K₂FCl (R-3m, #166) by SevenNet-0 (machine-learned potential) -> elastic tensor component C44 13.24 GPa, Poisson's ratio (Voigt–Reuss–Hill average) 0.280, polycrystalline longitudinal sound velocity 3.993 km s⁻¹, polycrystalline transverse sound velocity 2.209 km s⁻¹, Debye temperature (elastic) 248.0 K
Ga3BN3As (P3m1) by MACE-MPA-0 (machine-learned potential) -> elastic tensor component C44 60.21 GPa, Poisson's ratio (Voigt–Reuss–Hill average) 0.245, empirically predicted hardness HV 11.03 GPa, polycrystalline longitudinal sound velocity 6.184 km s⁻¹, polycrystalline transverse sound velocity 3.593 km s⁻¹, Debye temperature (elastic) 513.3 K
Hg8S3Se5 (R3m) by PET-OMat-S+D3(BJ) (machine-learned potential) -> elastic tensor component C44 13.12 GPa, Poisson's ratio (Voigt–Reuss–Hill average) 0.363, polycrystalline longitudinal sound velocity 3.023 km s⁻¹, polycrystalline transverse sound velocity 1.401 km s⁻¹, Debye temperature (elastic) 154.5 K
Ga5P3As2 (R3m) by PET-MAD-S 1.6 (machine-learned potential) -> elastic tensor component C44 40.01 GPa, Poisson's ratio (Voigt–Reuss–Hill average) 0.238, empirically predicted hardness HV 6.861 GPa, polycrystalline longitudinal sound velocity 5.344 km s⁻¹, polycrystalline transverse sound velocity 3.134 km s⁻¹, Debye temperature (elastic) 373.6 K
Sc₂CuAg (P4/mmm, #123) by MACE-MPA-0 (machine-learned potential) -> elastic tensor component C44 44.92 GPa, Poisson's ratio (Voigt–Reuss–Hill average) 0.287, polycrystalline longitudinal sound velocity 4.605 km s⁻¹, polycrystalline transverse sound velocity 2.516 km s⁻¹, Debye temperature (elastic) 313.9 K
MgTlBiCl₆ (P312, #149) by PET-OMat-S (machine-learned potential) -> elastic tensor component C44 5.72 GPa, Poisson's ratio (Voigt–Reuss–Hill average) 0.331, polycrystalline longitudinal sound velocity 2.537 km s⁻¹, polycrystalline transverse sound velocity 1.274 km s⁻¹, Debye temperature (elastic) 133.4 K
AuInO₂ (R-3m, #166) by SevenNet-0 (machine-learned potential) -> elastic tensor component C44 6.65 GPa, Poisson's ratio (Voigt–Reuss–Hill average) 0.412, polycrystalline longitudinal sound velocity 3.798 km s⁻¹, polycrystalline transverse sound velocity 1.465 km s⁻¹, Debye temperature (elastic) 198.8 K
B₆P₂AsSb₃ (P3m1, #156) by PET-OMat-S (machine-learned potential) -> elastic tensor component C44 88.14 GPa, Poisson's ratio (Voigt–Reuss–Hill average) 0.179, empirically predicted hardness HV 14.53 GPa, polycrystalline longitudinal sound velocity 6.952 km s⁻¹, polycrystalline transverse sound velocity 4.348 km s⁻¹, Debye temperature (elastic) 572.9 K